First-principles data

LuNi2B2C (lutetium nickel borocarbide) in I4/mmm, #139, (100) surface, 5.2 Å slab | DFT-r2SCAN (remark: doubtful: it includes the strain energy of another functional's geometry) | surface energy: 2.50 J/m2
Ga (gallium) in R-3m, #166, (0001) surface, 12.3 Å slab | DFT-PBEsol | surface energy: 0.78 J/m2; vs expt.: Ga (Cmce): mean surface energy 0.77 J/m² (293 K)